Simulation summary

BaSb2Zn2(012) surface (Pnma) / r²SCAN+rVV10 / surface energy σ 0.68 J/m²
As4Ta5(210) surface (I4/m) / r2SCAN / surface energy σ 1.35 J/m²